Calculated properties

bare Co(0001), surface Co atom (bonded to 9 Co, and to Si of the adsorbate; 0.1 Å below the adsorbate-free surface's top heavy atom) beside reacted Si(nPr)Cl3 (split into C3H7ClSi (on Co) and 2 × Cl (on Co)), coverage 1.19 per nm²
functional: r2SCAN ΔSCF on r2SCAN+rVV10 geometries
remark: its lab check passed, but had no case like this; its calibration, in a metal, may not carry over; other products may be lower; about the mean of a spin-split line
binding energy Eb of the cobalt 2p3/2 level with respect to the Fermi energy after calibration to one experimental line: 778.45 eV

bare CoSi2(111) slab whose topmost trilayer is Si–Co–Si, surface Co atom (bonded to 7 Si, and to Si of the adsorbate; 0.5 Å below the adsorbate-free surface's top heavy atom) beside reacted SiH2(NEt2)2 (split into C8H21N2Si (on Co and Si) and H (on Co)), surface concentration Γ = 0.91 nm⁻²
functional: PBEsol ΔSCF on r2SCAN+rVV10 geometries
remark: its lab check passed, but had no case like this; its calibration, in a metal, may not carry over; other products may be lower
binding energy Eb of the cobalt 2p3/2 level with respect to the Fermi energy after calibration to one experimental line: 778.88 eV